First-principles data

Q: What does transition-state theory on optB88-vdW//r2SCAN+rVV10 give for H2 adsorbed on amorphous WO3 with 4.1 OH per nm² (a model of tungsten's native oxide), carrying the product of O-H* + MoOF4 → O-MoOF3* + HF (1.46 nm² cell, gas at 10 Pa) (remark: not checked against measurements; one patch of a glass that a learned potential made; the precursor's own reaction is doubtful)?
A: The common logarithm of the fraction of sites occupied by the intact molecule at equilibrium at 250 °C, disregarding reactions is -6.3.

Task: estimate the optB88-vdW//r2SCAN+rVV10 result for the reaction HfCpCl3 → Hf(C5H5)Cl2* + Cl* (HfCpCl3 = trichloro(cyclopentadienyl)hafnium) at a full inhibitor layer of butanethiol (bound by BuSH → C4H9S* + ½ H2; 6.1 per nm²) on clean W(110) surface (1.48 nm² cell) (remark: not checked against measurements; from a constrained structure, not a true saddle; its electronic state is in doubt).
Answer: apparent barrier (transition state vs. separated reactants) 4.96 eV and E_a from the adsorbed state 5.40 eV